Computed values

With r2SCAN ΔSCF on HSE06+D3(BJ) geometries, we obtain for a W atom (bonded to 1 H at 1.86 Å and 5 Se at 2.47 to 2.57 Å; bonded to the added H; 3.2 Å into the monolayer WSe2 from the other interface) at a Se vacancy with added 2 H (charge 0; 2.0 Å into the monolayer WSe2 from the interface) in a stack of a-HfO2 on monolayer WSe2 (remark: atoms' shifts narrowly missed their lab check; one small model of the interface) a W 4f binding-energy shift relative to the defect-free monolayer WSe2 mean line of 0.14 eV.
With r2SCAN ΔSCF, we obtain for the tungsten-magnesium pair (WHf–MgHf) in hafnium zirconium oxide HfZrO4 [Pc, no. 7] (polar orthorhombic phase, Hf and Zr in alternate (001) planes, charge 0, atom: W with 7 O at 1.79 to 2.22 Å, part of the defect) (remark: such values missed their lab check, which had only other elements) a W 4f core-level binding energy shift relative to substitutional W on the Hf site in charge state +2 of -0.38 eV, an initial-state W 4f binding-energy shift with respect to the W_Hf defect with charge +2 of -0.43 eV and a core-hole screening contribution to the W 4f binding-energy shift with respect to substitutional W_Hf with charge +2 of 0.05 eV.